Calculated properties

N2O adsorbed on Ru(0001) precovered with 4.9 C2H5 per nm² (1.02 nm² cell) was studied in optB88-vdW//rev-vdW-DF2 (remark: the same calculation in rev-vdW-DF2 missed its lab check on clean surfaces; an adsorbed state may be short-lived; the layer has a lower arrangement that the search missed; the search may have missed a lower arrangement of the layer), where its shift in adsorption energy vs. the clean surface (positive if weaker) equals -0.06 eV.